Task: estimate the HSE result for tetragonal AuLi (space group I41/amd) (remark: without LO-TO splitting).
Answer: top zone-centre optical mode 356 cm^-1

Q: What does GGA-PBEsol give for cubic CaSiO3 perovskite (+1% uniaxial strain along [001]) (remark: without LO-TO splitting)?
A: The top zone-centre optical mode is 744 cm^-1.

Q: What does GGA-PBEsol give for trigonal Al3PAs2 (space group P3m1) (remark: without LO-TO splitting)?
A: The top zone-centre optical mode is 426 cm^-1.

Task: estimate the r²SCAN result for tetragonal AgRb2VO4 (space group I-42m) (at 2.5 GPa) (remark: without LO-TO splitting).
Answer: top zone-centre optical mode 824 cm^-1

Task: estimate the r²SCAN result for tetragonal MgTiN2 (space group I41/amd) (on the lattice of MgTaN2) (remark: without LO-TO splitting).
Answer: top zone-centre optical mode 573 cm^-1

Q: What does LDA give for orthorhombic F (space group Cmce) (at 2 GPa) (remark: without LO-TO splitting)?
A: The top zone-centre optical mode is 952 cm^-1.

Task: estimate the HSE result for monoclinic MgAg2Al2 (space group C2/m) (remark: without LO-TO splitting).
Answer: top zone-centre optical mode 326 cm^-1

Q: What does r²SCAN give for B2 TiRu (-1.5% uniaxial strain along [111]) (remark: without LO-TO splitting)?
A: The top zone-centre optical mode is 238 cm^-1.